Task: estimate the r²SCAN result for PtPdRb2O4 in #1.
Answer: DOS within ~0.4 eV of EF 0.615 states/eV per atom and configurational energy (Amm2 ordering taken as zero) -0.788 meV per atom

Q: What does BEEF-vdW give for ordered Sr1.5Ca1.5Zn in #10?
A: The DOS within ~0.4 eV of EF is 1.006 states/eV per atom.

Task: estimate the optPBE-vdW result for SnCrS2 in #166 (↑↑↓ spin order).
Answer: DOS within ~0.4 eV of EF 0.552 states/eV per atom, spin polarisation near the Fermi level 20.73 %, maximum site-projected spin moment 2.780 μ_B and magnetic energy difference ΔE vs. the FM-start calculation 1.728 meV per Cr atom

Task: estimate the rev-vdW-DF2 result for WVTiTaS8 in #10.
Answer: DOS within ~0.4 eV of EF 0.541 states/eV per atom, spin polarisation near the Fermi level 11.68 % and maximum site-projected spin moment 0.936 μ_B

Task: estimate the r2SCAN+D3(BJ) result for Sn2VTiS8 in #164 (-1.2% (0001) biaxial strain).
Answer: DOS within ~0.4 eV of EF 0.237 states/eV per atom, spin polarisation near the Fermi level 72.20 % and maximum site-projected spin moment 1.281 μ_B

Task: estimate the r2SCAN+D3(BJ) result for ReWMoNbSe8 in #25.
Answer: DOS within ~0.4 eV of EF 0.400 states/eV per atom

Q: What does r²SCAN give for Cd5Ru6P in #71 (keeping the Ru6In5P lattice)?
A: The DOS within ~0.4 eV of EF is 1.003 states/eV per atom.

Task: estimate the DFT-LDA result for TaW3S5Te3 in P3m1 (-1.5% biaxial strain in the (0001) plane).
Answer: DOS within ~0.4 eV of EF 0.227 states/eV per atom

Task: estimate the r²SCAN result for Ru5Ni2Si2Ge2 in P3m1 (on the lattice of Co5Ni2Si2Ge2).
Answer: DOS within ~0.4 eV of EF 0.619 states/eV per atom

Experiment gives MnSn2 (I4/mcm) an ordered moment of 2.33 μB (for Mn).
Task: estimate the HSE result for MnSn2 in I4/mcm.
Answer: DOS within ~0.4 eV of EF 0.458 states/eV per atom, spin polarisation near the Fermi level -33.87 % and maximum site-projected spin moment 3.559 μ_B

Task: estimate the BLYP result for HfTi3C3 in #63.
Answer: DOS within ~0.4 eV of EF 0.423 states/eV per atom

Q: What does DFT-LDA give for C8H6N2O2Te4 in #2 (-3% (010) biaxial strain)?
A: The DOS within ~0.4 eV of EF is 0.095 states/eV per atom.